Computed values

crystal; symmetry; case; functional; remark; result
Mo(110) surface with a 1/2 ML (2×1) oxygen overlayer in threefold sites; -; "C atom (in C2H6N; bonded to 3 H and N; one of 2 alike) of reacted Hf(NMe2)4 (split into C6H18HfN3 (on Mo and O) and C2H6N (on Mo)), adsorbate coverage of 0.89 per nm²"; RPBE ΔSCF on r2SCAN+rVV10 geometries; "its lab check passed, but had no case like this; other products may be lower"; core-level C 1s binding energy (from the Fermi level, calibrated to one measured line) 285.22 eV
Ti vacancy on Al/Ti-terminated Cmmm Al2Ti(010); -; unreconstructed, most stable termination, a < b; RPBE; "the same calculation in r2SCAN missed its lab check on pure metals' adatoms; uses lower magnetic states in which it wasn't relaxed"; "migration barrier (along [100]) 2.50 eV; activation energy of diffusion, formation plus migration (along [100], stoichiometric crystal at 300 °C) 2.80 eV; migration barrier (across [100]) 2.47 eV; activation energy of diffusion, formation plus migration (across [100], stoichiometric crystal at 300 °C) 2.78 eV"
Ta; Im-3m, #229; freestanding nanowire (growth direction [100], diameter 1.06 nm), 16 atoms per period; r²SCAN; "not checked against measurements; magnetic here, unlike the bulk, perhaps spuriously"; "excess energy over the bulk crystal (0 K) 1.132 eV/atom; excess energy per nominal surface area (0 K) 2.64 J/m²"
non-crystalline InGaZnO₄; -; "Zn atom (bonded to 4 O; to 5 O without the defect; 3.55 Å from the defect) at an O vacancy (charge +2; the missing O was bonded to 1 In, 1 Ga and 1 Zn; nearest metals In at 1.7 Å, Zn at 2.1 Å, Zn at 3.0 Å, Ga at 3.1 Å and Ga at 3.4 Å)"; r²SCAN; "not checked against measurements; a learned potential made the glass; includes a lasting rearrangement of the glass; without the cell's charged background, about 0.2 eV higher per unit of positive charge; with the core hole its sign may differ"; "initial-state Zn 1s binding-energy shift (relative to its element's mean in the defect-free film) 0.31 eV; initial-state Zn 1s binding-energy shift (relative to the same atom without the defect) 0.05 eV"